[r2SCAN+rVV10] Cu4Bi3O4S4 (I4/mmm), (001) slab: WF = 6.15 eV
[r2SCAN] In4SbAs3 (Pmn2_1), (120) slab: specific surface energy = 0.46 J/m^2
[r2SCAN] Na2Fe2Co5Ni3P6 (P-4m2): total magnetic moment per atom = 0.00 μB/atom
[r2SCAN] Sc5Zr3N8 (scandium zirconium nitride) (R-3m): bulk modulus B_0 = 231 GPa
[r2SCAN] orthorhombic ScPrO3, (140) slab: specific surface energy = 1.54 J/m^2
[r2SCAN] Li22Be10O21 (lithium beryllium oxide) (C2): volumetric mass density = 2.32 g/cc, decomposition energy (negative if stable) = 28 meV per atom, cohesive energy = 4.84 eV atom⁻¹
[HSE06] GeSClF (Pna2_1): total magnetic moment per atom = 0.00 μB/atom
[r2SCAN] SnCl2F2 (I41/a): volumetric mass density = 3.00 g/cc, decomposition energy (negative if stable) = 24 meV per atom, cohesive energy = 3.42 eV atom⁻¹
[r2SCAN, against HSE06's band edges] Zn3Ca5Ge4O16 (P-1), cobalt-on-calcium substitution (CoCa): donor ionization energy ΔE_D from the conduction band edge = 2.84 eV, depth of the deepest Co level = 1.76 eV
[r2SCAN] Sc4PtSb4 (scandium platinum antimonide) (P-43m): volumetric mass density = 6.41 g/cc, decomposition energy (negative if stable) = 105 meV per atom, cohesive energy = 4.63 eV atom⁻¹, N(E_F) = 0.16 per eV per atom
[r2SCAN+rVV10] Rb9Sc8O16 (Pmm2): volume = 18.0 Å3/atom
[r2SCAN] LiAg3Ta4O12 (lithium silver tantalum oxide) (Pm): volume = 11.9 Å3/atom
[r2SCAN] ZnH2O (Pnma): ΔE_f = -0.73 eV atom⁻¹
[HSE06] LiHTeO4 (Pc): calculated E_gap = 4.43 eV
[r2SCAN] CsLa3SnTe3 (cesium lanthanum tin telluride) (R3m): ΔE_f = -1.56 eV atom⁻¹
[HSE06] Ca3Zr5O13 (P-1): calculated minimum direct band gap = 5.74 eV
[r2SCAN] MgCo10Zn4Si5 (magnesium cobalt zinc silicide) (I4/m): volume = 10.9 Å3/atom
[r2SCAN] Na2Tl5Ag3Mg2Hg2S14 (C2/m): volumetric mass density = 6.49 g/cc, decomposition energy (negative if stable) = 82 meV per atom, cohesive energy = 2.88 eV atom⁻¹, N(E_F) = 0.10 per eV per atom
[HSE06] Sr3WN4 (Pmn21): calculated minimum direct band gap = 3.32 eV
[r2SCAN] Pd2O3 (palladium oxide) (Cmmm): volumetric mass density = 7.50 g/cc, cohesive energy = 3.76 eV atom⁻¹, N(E_F) = 0.188 per eV per atom
[r2SCAN] HfNb5S8 (Pm): ΔE_f = -1.36 eV atom⁻¹
[r2SCAN+rVV10] Tm2SnS4 (thulium tin sulfide) (Fd-3m): volume = 26.2 Å3/atom
[PBEsol] La3Zr4Ti2N9 (C2/m): volume = 12.8 Å3/atom
[r2SCAN] V17Fe3Sb16 (vanadium iron antimonide) (P2/m), nonmagnetic calculation: volumetric mass density = 7.22 g/cc, cohesive energy = 3.79 eV atom⁻¹, N(E_F) = 0.491 per eV per atom